{"formula": "Ba3AlAs3 (barium aluminum arsenide)", "sg": "Cmce, #64", "xc": "HSE06", "calculated least direct gap [eV]": 1.30, "calculated band gap with spin-orbit coupling [eV]": 1.21}
{"formula": "ordered Zr0.5Ti0.5Ni", "sg": "Amm2, #38", "xc": "r2SCAN", "density [g/cm³]": 7.05, "energy above competing phases [meV/atom]": 39, "cohesive energy [eV/atom]": 5.31, "states at Fermi level [per eV per atom]": 0.55}
{"formula": "intermetallic Mo2Co", "sg": "I4/mcm, #140", "xc": "r2SCAN", "largest atomic moment [μB]": 0.77, "magnetisation [T]": 0.00, "size of the spin polarisation at Fermi level [%]": 0.00, "lead of parallel spins over the best other order [meV per magnetic atom]": -12}
{"formula": "orthorhombic chromium(III) molybdate", "case": "(100) facet", "xc": "r2SCAN+U", "adsorption energy of H2O on a metal or metalloid ion [eV]": -1.18, "adsorption energy of NH3 on a metal or metalloid ion [eV]": -1.68, "adsorption energy of H2O on a metal or metalloid ion less that of NH3 [eV]": 0.50}
{"formula": "cadmium tetrabromoaluminate (CdAl2Br8)", "sg": "Pc, #7", "xc": "r2SCAN+rVV10", "bulk modulus [GPa]": 13}
{"formula": "Cu3 Nb1 Se2 Te2", "sg": "Cmm2, #35", "xc": "HSE06", "calculated band gap [eV]": 1.6}
{"formula": "Ca2HgN2 (calcium mercury nitride)", "sg": "I4/mmm, #139", "xc": "r2SCAN", "energy of formation [eV/atom]": -0.7}
{"formula": "CaBi4O9", "sg": "P2/c", "xc": "HSE06", "calculated least direct gap [eV]": 2.36, "calculated band gap with spin-orbit coupling [eV]": 2.10}